Computed values

r2SCAN run on SrCuSF (No. 129), ε_[001] = -3.6%, uniaxial (remark: doubtful) finished: harmonic mean of the directional hole effective masses = 1.045 mₑ
GLLB-SC run on calcium zirconium selenide (No. 62), with the lattice vectors of SrZrSe3 finished: harmonic mean of the directional hole effective masses = 0.621 mₑ
MS1 run on InAl5As3P3 (No. 156) finished: harmonic mean of the directional hole effective masses = 0.297 mₑ
LDA run on anatase-type zirconium dioxide (No. 141) (remark: doubtful) finished: harmonic mean of the directional hole effective masses = 1.186 mₑ
PBEsol run on NaIn2I3 (No. 71) finished: harmonic mean of the directional hole effective masses = 0.411 mₑ, Voigt–Reuss–Hill shear modulus = 6.37 GPa, VRH-averaged elastic modulus E = 17.05 GPa, Poisson's ratio (Hill) = 0.338, polycrystalline P-wave velocity = 2.361 km/s
rVV10 run on CdBiI (No. 11) finished: harmonic mean of the directional hole effective masses = 0.340 mₑ, Voigt–Reuss–Hill shear modulus = 7.66 GPa, VRH-averaged elastic modulus E = 20.37 GPa, Poisson's ratio (Hill) = 0.330
PBEsol run on Sb2InSe4Cl (No. 12) (remark: doubtful) finished: harmonic mean of the directional hole effective masses = 0.694 mₑ
GLLB-SC run on Li4Sr4Bi3Sb (No. 107) finished: harmonic mean of the directional hole effective masses = 0.246 mₑ
r2SCAN run on Sr3HfZrO7 (No. 107), with the lattice vectors of Sr3HfTiO7 finished: harmonic mean of the directional hole effective masses = 1.356 mₑ
HSE06 run on cubic potassium niobate, at a pressure of 16 GPa (remark: doubtful) finished: harmonic mean of the directional hole effective masses = 1.305 mₑ
r2SCAN run on Li10SiP2Se12 (No. 105), ε_[100] = +1%, uniaxial (remark: doubtful) finished: harmonic mean of the directional hole effective masses = 2.659 mₑ
mBEEF run on Cs2GeCl5Br (No. 107) (remark: doubtful) finished: harmonic mean of the directional hole effective masses = 1.980 mₑ
rVV10 run on C6H12N2PdS4 (P-1), -1% biaxial strain in the (100) plane finished: harmonic mean of the directional hole effective masses = 2.396 mₑ, strain energy = 0.128 meV/atom, average in-plane normal stress (+ tensile, − compressive) = -0.131 GPa
PBEsol run on WO3 (P21/c) (remark: doubtful) finished: harmonic mean of the directional hole effective masses = 2.195 mₑ
rVV10 run on neon (No. 225) (remark: doubtful: two programs disagree under rVV10) finished: harmonic mean of the directional hole effective masses = 5.448 mₑ
r2SCAN run on Al5CuSe6S2 (No. 160) finished: harmonic mean of the directional hole effective masses = 0.880 mₑ
rVV10 run on titanium dichloride (No. 42), under biaxial strain of +0.5% in the (010) plane (remark: doubtful) finished: harmonic mean of the directional hole effective masses = 1.429 mₑ
PBEsol run on ZnSnO3 (P4/mbm) finished: harmonic mean of the directional hole effective masses = 1.526 mₑ, optical transition energy (median) = 6.373 eV
r2SCAN run on KVN2 (No. 227) (remark: doubtful) finished: harmonic mean of the directional hole effective masses = 0.292 mₑ
PBEsol run on ZnAc2O4 (No. 139), under biaxial strain of +1% in the (001) plane finished: harmonic mean of the directional hole effective masses = 0.689 mₑ, strain energy = 2.007 meV/atom, average in-plane normal stress (+ tensile, − compressive) = 2.317 GPa
mBEEF run on PbCd2STe2 (No. 44) finished: harmonic mean of the directional hole effective masses = 0.796 mₑ
PBEsol run on FeSbSe (P21/c), +1.2% biaxial strain in the (001) plane finished: harmonic mean of the directional hole effective masses = 0.826 mₑ, strain energy = 4.637 meV/atom, average in-plane normal stress (+ tensile, − compressive) = 3.529 GPa
optB86b-vdW run on C5FeO5 (No. 15), at a pressure of 6 GPa (remark: doubtful) finished: harmonic mean of the directional hole effective masses = 5.237 mₑ
optB88-vdW run on W2MoS4Te2 (No. 8), ε_[010] = +2%, uniaxial finished: harmonic mean of the directional hole effective masses = 0.816 mₑ
optB88-vdW run on high-temperature La2WO6, under biaxial strain of -1.5% in the (001) plane finished: harmonic mean of the directional hole effective masses = 2.825 mₑ, strain energy = 4.403 meV/atom, average in-plane normal stress (+ tensile, − compressive) = -3.111 GPa
r2SCAN run on Hg3MgS2Se2 (No. 35) finished: harmonic mean of the directional hole effective masses = 0.177 mₑ, optical transition energy (median) = 3.802 eV
r²SCAN-L run on Y6ScAlN8 (No. 10) finished: harmonic mean of the directional hole effective masses = 0.410 mₑ, optical transition energy (median) = 4.400 eV
r2SCAN run on HZO (No. 65), +0.75% shear, axes [100] and [001] finished: harmonic mean of the directional hole effective masses = 1.935 mₑ, strain energy = 0.251 meV/atom, shear stress σs = 0.825 GPa
r²SCAN+rVV10 run on MgGeO3 (R32) (remark: doubtful) finished: harmonic mean of the directional hole effective masses = 2.586 mₑ
PBEsol run on RbY2TlSe4 (P-6m2), +1% biaxial strain in the (11-20) plane finished: harmonic mean of the directional hole effective masses = 0.578 mₑ, strain energy = 1.375 meV/atom, average in-plane normal stress (+ tensile, − compressive) = 0.795 GPa
HSE06 run on Na2ZnBr4 (No. 65) (remark: doubtful) finished: harmonic mean of the directional hole effective masses = 1.189 mₑ
r2SCAN run on C5Cl3MnO5Sn (P21/c), +1% biaxial strain in the (001) plane (remark: doubtful) finished: harmonic mean of the directional hole effective masses = 9.196 mₑ